Q: What does r2SCAN ΔSCF on r2SCAN+rVV10 geometries give for a surface P atom (bonded to 3 In, and to F of the adsorbate; 0.5 Å below the adsorbate-free surface's top heavy atom) beside reacted SF6 (split into F3S (with no bond to the surface), 2 × F (on In) and F (on P)) on bare InP (110) substrate (coverage 0.68 × 10¹⁴ cm⁻²) (remark: its lab check passed, but had no case like this; other products may be lower)?
A: The P 2p3/2 binding energy (referenced to the vacuum level of the adsorbate-free surface, calibrated to one measured line) is 135.19 eV, the P 2p3/2 CLS relative to the substrate component is 1.87 eV, the initial-state part of BE(P 2p3/2) − BE(substrate P 2p3/2) is 1.38 eV and the P 2p3/2 core-level shift from the substrate line (final-state part only) is 0.49 eV.

Task: estimate the r2SCAN ΔSCF on r2SCAN+rVV10 geometries result for a P atom (bonded to 3 Cl, and to 2 Si of the surface) of intact adsorbed PCl3 on bare NiSi(010), in the setting Pnma, whose b is the shortest axis (coverage 0.89 per nm²) (remark: its lab check passed, but had no case like this; the thin slab distorts; the surface is metastable, as it has a lower form; at best metastable, as a reacted form is lower).
Answer: P 2p3/2 binding energy (referenced to the Fermi level, calibrated to one measured line) 130.97 eV

Q: What does RPBE ΔSCF on r2SCAN+rVV10 geometries give for a P atom (bonded to 3 N, and to Cu of the surface) of intact adsorbed P(NMe2)3 on uncovered (111) face of copper (coverage 1.14 × 10¹⁴ cm⁻²) (remark: its lab check passed, but had no case like this)?
A: The P 2p3/2 binding energy (referenced to the Fermi level, calibrated to one measured line) is 131.97 eV.